{"formula": "Sr2CaRhO6", "sg": "Fm-3m", "xc": "r²SCAN", "total magnetic moment per atom [μB/atom]": 0.00}
{"formula": "CsClF4", "sg": "I4/mcm", "xc": "r²SCAN", "Cs-site Vzz [×10²¹ V/m²]": 0.83, "EFG asymmetry parameter η at the Cs site": 0.00, "magnitude of CQ(Cs) [MHz]": 0.069, "position of the highest-frequency peak in the cesium NQR spectrum [MHz]": 0.015, "Cl-site Vzz [×10²¹ V/m²]": -75.6, "EFG asymmetry parameter η at the Cl site": 0.00}
{"formula": "RbW2MoO8", "sg": "P-3m1", "xc": "r²SCAN+U", "E above hull [meV atom⁻¹]": 19, "D_calc [g/cc]": 5.06}
{"formula": "Ca2TeO5", "sg": "P21/c", "xc": "r²SCAN shifted to the HSE06 gap", "absorption threshold for vertical transitions at α = 1 μm⁻¹ [eV]": 4.86, "computed energy difference ΔE (absorption onset minus band gap) [eV]": 0.34, "absorption threshold for vertical transitions at α = 10 μm⁻¹ [eV]": 5.64, "α at 589 nm (direct transitions only) [per μm]": 0.00, "maximum theoretical PV efficiency for a 0.5-micrometer-thick absorber (direct absorption only) [%]": 0.0}
{"formula": "NiPtCu", "sg": "Imm2", "xc": "r²SCAN", "Fermi-level DOS projected onto Ni 3d orbitals (per eV per Ni atom)": 1.21, "Fermi-level DOS projected onto Pt 5d orbitals (per eV per Pt atom)": 0.49, "Fermi-level DOS projected onto Cu 3d orbitals (per eV per Cu atom)": 0.16}
{"formula": "Na2SrU2O7", "sg": "I4/mmm", "xc": "r²SCAN+U shifted to the HSE06 gap", "absorption threshold for vertical transitions at α = 1 μm⁻¹ [eV]": 4.88, "computed energy difference ΔE (absorption onset minus band gap) [eV]": 1.07, "absorption threshold for vertical transitions at α = 10 μm⁻¹ [eV]": 5.42, "α at 589 nm (direct transitions only) [per μm]": 0.00, "maximum theoretical PV efficiency for a 0.5-micrometer-thick absorber (direct absorption only) [%]": 0.1}
{"formula": "PuH2Br6", "sg": "C2/c", "xc": "r²SCAN+rVV10", "electron density-of-states effective mass [m_e]": 14, "300 K effective density of conduction-band states NC [cm⁻³]": 1.3e+21, "energy of the next same-spin conduction band above the lowest conduction band [eV]": 0.00, "mh* [m_e]": 9.1, "density-of-states mass md* for holes [m_e]": 11, "valence band effective density of states Nv at 300 K [cm⁻³]": 8.7e+20}
{"formula": "B2 PdZn", "xc": "r²SCAN", "ε″ (interband, 3 eV)": 7.7, "ε″ (interband, 5 eV)": 6.8}
{"formula": "C7H13Cl2Mo2NO6", "sg": "P-1", "xc": "r²SCAN+rVV10", "average QTAIM atomic volume of N [Å^3]": 13.2, "average QTAIM atomic volume of H [Å^3]": 5.6, "average QTAIM atomic volume of Mo [Å^3]": 10.1, "average QTAIM atomic volume of C [Å^3]": 10.3, "average QTAIM atomic volume of O [Å^3]": 14.6, "average QTAIM atomic volume of Cl [Å^3]": 31.0}
{"formula": "ZrNb6Sn6", "sg": "P6/mmm", "xc": "r²SCAN", "elastic shear modulus [GPa]": 80.9, "Young's modulus [GPa]": 198, "Poisson's ratio": 0.22, "D_calc [g/cc]": 8.27, "bulk modulus of elasticity [GPa]": 118, "universal anisotropic index": 0.06}
{"formula": "C10H6AgNO2", "sg": "P-1", "xc": "r²SCAN+rVV10 shifted to the HSE06 gap", "absorption threshold for vertical transitions at α = 1 μm⁻¹ [eV]": 3.23, "computed energy difference ΔE (absorption onset minus band gap) [eV]": 0.22, "absorption threshold for vertical transitions at α = 10 μm⁻¹ [eV]": 4.33, "α at 589 nm (direct transitions only) [per μm]": 0.00, "maximum theoretical PV efficiency for a 0.5-micrometer-thick absorber (direct absorption only) [%]": 2.1}
{"formula": "C12H11N5O", "sg": "P21", "xc": "r²SCAN+rVV10", "Pugh's ratio B/G": 2.36, "longitudinal speed of sound [km s⁻¹]": 4.00, "transverse sound velocity [km s⁻¹]": 2.08, "average sound velocity [km s⁻¹]": 2.33, "Debye temperature TD [K]": 327, "κL,min [W/(m·K)]": 1.0}
{"formula": "RbMgTiF6", "sg": "Imma", "xc": "r²SCAN+U", "energy separation between the spin-up and spin-down valence band maxima [eV]": 3.88, "opposite-spin conduction band edge above the CBM [eV]": 0.63}
{"formula": "Sr2CaIn2Bi4", "sg": "C2/m", "xc": "r²SCAN+rVV10", "elastic stiffness constant C44 [GPa]": 17.8, "elastic stiffness constant C55 [GPa]": 14.3, "elastic stiffness constant C66 [GPa]": 18.5, "elastic stiffness constant C15 [GPa]": 3.6, "elastic stiffness constant C25 [GPa]": -1.9, "elastic stiffness constant C35 [GPa]": -2.7}
{"formula": "Mn4O7F", "sg": "C2", "xc": "r²SCAN+U", "volume per atom [Å³/atom]": 9.6}
{"formula": "VCl4", "sg": "P-1", "xc": "r²SCAN+U+rVV10", "energy separation between the spin-up and spin-down valence band maxima [eV]": 1.69, "opposite-spin conduction band edge above the CBM [eV]": 0.89}
{"formula": "C5H6N6S4", "sg": "P-1", "xc": "r²SCAN+rVV10 shifted to the HSE06 gap", "absorption threshold for vertical transitions at α = 1 μm⁻¹ [eV]": 3.58, "computed energy difference ΔE (absorption onset minus band gap) [eV]": 0.15, "absorption threshold for vertical transitions at α = 10 μm⁻¹ [eV]": 4.09, "α at 589 nm (direct transitions only) [per μm]": 0.00, "maximum theoretical PV efficiency for a 0.5-micrometer-thick absorber (direct absorption only) [%]": 0.9}
{"formula": "C14H18CoN12O8", "sg": "P-1", "xc": "r²SCAN+rVV10", "volume per atom [Å³/atom]": 9.8}
{"formula": "Hf5Zr5Sn6", "sg": "Amm2", "xc": "r²SCAN", "intraband plasma frequency [eV]": 2.62, "rms Fermi velocity ⟨v_F²⟩^(1/2) [×10⁵ m/s]": 3.61, "resistivity–mean free path product (ρλ) [×10⁻¹⁶ Ω m²]": 27.0, "lowest Drude plasma frequency [eV]": 2.18, "maximum plasma energy ħω_p [eV]": 3.28, "electrical resistivity times electron mean free path (ρ·λ) for transport along the best axis [×10⁻¹⁶ Ω m²]": 17.7}
{"formula": "BaPd(PO4)2", "sg": "C2/m", "xc": "r²SCAN", "me* along b [m_e]": 0.87, "electron effective mass at 2° from [10−1] [m_e]": 3.0, "electron effective mass at 3° from [101] [m_e]": 17}
{"formula": "Zr2BeAs", "sg": "P21/m", "xc": "r²SCAN", "color coordinate L*": 72, "a* coordinate in CIELAB color space": 1, "CIE b*": 2, "CIELAB chroma C*": 2}
{"formula": "Mg2Pd2AgZn5", "sg": "P4/mbm", "xc": "r²SCAN", "g(EF) [per eV per atom]": 0.29}
{"formula": "Ti3Fe2Co", "sg": "P-3m1", "xc": "r²SCAN", "elastic shear modulus [GPa]": 89.0, "Young's modulus [GPa]": 221, "Poisson's ratio": 0.24, "D_calc [g/cc]": 6.61, "bulk modulus of elasticity [GPa]": 143, "universal anisotropic index": 0.05}
{"formula": "Ca2Pt4AuGe3", "sg": "P-4m2", "xc": "r²SCAN", "hyperbolic bandwidth [eV]": 0.00, "mean imaginary dielectric constant ε₂ due to interband transitions at wavelengths of 800 to 2500 nm": 33}